Simulation summary

At the HSE level, monoclinic BaC2 (C2/c) shows a calculated minimum vertical band gap of 3.377 eV.

At the rSCAN level, hexagonal Pd2Cu3In (P-62m) (in the unit cell of Au2Cu3In) shows a density of electronic states g(E) within roughly 0.2 eV on either side of the Fermi level of 0.340 states/eV per atom.

According to LDA, orthorhombic TaNbWSi6 (Fmm2) has a density of electronic states g(E) within roughly 0.2 eV on either side of the Fermi level of 0.264 states/eV per atom.

At the MACE-MPA-0 (machine-learned potential) level, tetragonal PdNiSn4 (P4/mmm) shows an average volume per atom of 22.5 Å^3/atom.